First-principles data

cubic zinc-blende AlN with 4.17% of the cations substituted by Mg and 4.17% by Hf, fully relaxed, single Al44Mg2Hf2N48 SQS by HSE06 on r²SCAN+rVV10 geometries (remark: this method missed its lab check) → calculated band-gap energy (counting any defect levels) 3.45 eV
polar orthorhombic HfO2 (space group 29) with cation-site Zn at 9.38% and compensating O vacancies on 4.69% of the O sublattice, fully relaxed, single Hf29Zn3O61 SQS by HSE06 on r²SCAN+rVV10 geometries (remark: not checked against measurements) → calculated band-gap energy (counting any defect levels) 5.04 eV